Calculated properties

SnGeSi6 [P3m1], 2 + 2 superlattice by PBE -> mass per unit volume 3.317 g/cc, nearest-neighbor distance averaged over all atoms 2.411 angstrom, lattice parameter along the a axis 3.975 angstrom, c lattice constant 26.33 angstrom, average distance from Ge to its 4 nearest neighbors 2.435 angstrom, average distance from Sn to its 4 nearest neighbors 2.549 angstrom
ordered In0.5Ga0.5Sb0.75As0.25 [Pm], 2/2 SL by MACE-MPA-0+D3(BJ) (machine-learned potential) -> Voigt–Reuss–Hill shear modulus 21.28 GPa, E_VRH 55.90 GPa
Sb2Se2Te, sheet by HSE06 -> ionization energy 5.8 eV
ordered Cd0.25Hg0.25Zn0.5S0.5Se0.5 [P3m1], 3/3 SL by r2SCAN -> mass per unit volume 5.708 g/cc, nearest-neighbor distance averaged over all atoms 2.419 angstrom, lattice parameter along the a axis 4.080 angstrom, c lattice constant 40.31 angstrom, average distance from Hg to its 4 nearest neighbors 2.577 angstrom, average distance from Cd to its 4 nearest neighbors 2.560 angstrom
molybdenum diselenide, freestanding sheet, double layer, interlayer rotation 180°, Se–Se eclipsed across the interface by PBE+SOC -> E_vac − E_CBM 3.8 eV
indium monosulfide, freestanding sheet, bilayer, 180° twist, S above a hollow site by MS2 -> theoretical energy gap 1.7 eV
ScSbSe2Te, freestanding sheet by HSE03 (remark: doubtful) -> ionization energy 4.9 eV
VWSi2C4 [P3m1], 1/1 SL by PET-MAD-S 1.6 (machine-learned potential) -> Voigt–Reuss–Hill shear modulus 101.9 GPa, E_VRH 266.0 GPa, maximum zone-centre vibrational frequency of the computational cell 792.1 cm⁻¹, Poisson's ratio (Hill) 0.306, longitudinal acoustic velocity (polycrystalline average) 7.602 km s⁻¹, vt (polycrystal) 4.022 km s⁻¹
ordered InAl0.5Ga0.5NAs [Pmm2], 1/1 SL by PBE -> electronic density of states near the Fermi level (within about 0.4 eV) 0.244 states/eV per atom
ordered Ta0.5Nb0.5As0.5P0.5 [Pmm2], 2/2 SL by RPBE -> cell volume per atom 17 Å³ per atom
TaVCo6 [Cmmm], 1/1 SL by PBE -> electronic density of states near the Fermi level (within about 0.4 eV) 1.140 states/eV per atom, spin polarisation near the Fermi level -30.34 %, maximum site-projected spin moment 1.016 Bohr magnetons
NbSiCSn [Pmn21] by SCAN -> cell volume per atom 16 Å³ per atom